InGaZnO4 (P2/m), Os on Ga's site, Ga and Zn ordered in rows, charge +2, spin 1/2, about Cs symmetry
functional: r2SCAN on HSE06 geometries
total spin-up minus spin-down population of the Ga atoms: 0.00 electrons
total spin-up minus spin-down population of the In atoms: 0.01 electrons
total spin-up minus spin-down population of the O atoms: 0.34 electrons
total spin-up minus spin-down population of the Os atoms: 0.64 electrons
total spin-up minus spin-down population of the Zn atoms: 0.01 electrons

wurtzite GaN (P6_3mc), Li on the Ga site (Li_Ga), spin-1/2 defect with charge -1 in a roughly C_3v configuration
functional: HSE06
total spin-up minus spin-down population of the Ga atoms: -0.02 electrons
total spin-up minus spin-down population of the Li atoms: 0.02 electrons
total spin-up minus spin-down population of the N atoms: 1.00 electrons